First-principles data

With r2SCAN, we obtain for Sn incorporated on the Sb sublattice (Sn_Sb) in BaLaSb (barium lanthanum antimonide) (I4/mmm, no. 139) (1 in 10) a substitution energy of 0.91 eV.
With PBEsol, we obtain for a (11-20)-oriented surface of LiBeAs (lithium beryllium arsenide) (P6_3mc, no. 186) (7.7 Å film) a specific surface energy of 0.91 J m⁻².
With r2SCAN, we obtain for intermetallic WPd2Ag (P4/mmm, no. 123) a D(E) averaged from about 0.4 eV below to about 0.4 eV above EF of 0.514 states/eV per atom.
Calculations on the neutral F interstitial (F_i) in CuInAl4O8 (copper indium aluminum oxide) (F-43m, no. 216) (28-atom cell) with TASK yield a total spin magnetic moment of the cell of 1 μ_B and a maximum site-projected spin moment of 0.538 μ_B.
With MACE-MPA-0 (machine-learned potential), we obtain for the neutral H interstitial (H_i) in intermetallic Ir2Rh9Pt (P4/mmm, no. 123) (48-atom cell, from the pure elements) an E_form of 0.10 eV.
With r2SCAN, we obtain for Ti substituting for Sr in SrCu2O3 (Cmmm) (1 in 6) (remark: doubtful: the cells may be in different spin or electronic states, so their differences needn't come from the stated change) a D(E) averaged from about 0.4 eV below to about 0.4 eV above EF of 0.182 states/eV per atom and a total spin magnetic moment of the cell of 4 μ_B.
With PBEsol, we obtain for vanadium incorporated on the W sublattice in Nb5WC3 (niobium tungsten carbide) (P3m1, no. 156) (1 in 4) a D(E) averaged from about 0.4 eV below to about 0.4 eV above EF of 0.466 states/eV per atom.
Calculations on Si incorporated on the N sublattice (Si_N) in P4N3Cl11 (R3, no. 146) (1 in 6) with HSE03 yield a computed width of the largest electronic gap close to EF of 1.765 eV, a computed HOMO-LUMO gap of 1.765 eV, a total spin magnetic moment of the cell of 1 μ_B and a maximum site-projected spin moment of 0.285 μ_B.
Calculations on a neutral Te-site vacancy (V_Te) (next to 3 Cd and 3 Sn) in SnCd4S3Te2 (Cm, no. 8) (30-atom cell, from the pure elements) with HSE06 (remark: doubtful: it includes the strain energy of another functional's geometry) yield an E_form of 1.35 eV.
With MACE-MPA-0 (machine-learned potential), we obtain for Hf2ZrTi3Sn3 (Amm2) a G_Hill of 46.83 GPa, a Young's modulus E in the Hill approximation of 124.1 GPa, a maximum phonon frequency at Γ (simulation cell) of 238.0 cm-1, a mixing energy relative to ZrTiSn and HfTiSn in the P-62m structure of 0.065 meV atom⁻¹, a Poisson's ratio (Hill) of 0.325 and a longitudinal sound velocity vl (polycrystalline) of 4.605 km/s.
With HISS, we obtain for intermetallic CoCu6Al (P4/mmm, no. 123) a D(E) averaged from about 0.4 eV below to about 0.4 eV above EF of 0.235 states/eV per atom and a maximum site-projected spin moment of 1.980 μ_B.
With LDA, we obtain for Sn incorporated on the Sb sublattice (Sn_Sb) in Cu2Ba3Cs2Sb2S10 (P-1, no. 2) (1 in 4) a computed width of the largest electronic gap close to EF of 1.265 eV and a computed HOMO-LUMO gap of 0.000 eV.